First-principles data

GGA-PBE gives Ca<sub>4</sub>PVS<sub>8</sub> in C2/m a calculated density of 2.739 g cm⁻³, a mean nearest-neighbor separation of 2.480 Å, a lattice parameter a of 14.87 Å, a lattice parameter b of 4.672 Å, a c-axis lattice parameter of 9.112 Å and an angle β between the conventional lattice vectors a and c of 107.1 deg.